r²SCAN predicts that the Σ5 (310)[001] symmetric tilt coincidence-site-lattice boundary in CsCl-type IrAl with S occupying the Al site (one solute atom per 0.85 nm²) (remark: not checked against measurements; the solute relaxes over 1 Å off that site) has a segregation energy from a substitutional site in bulk IrAl (negative if bound) (most stable site) of -2.83 eV.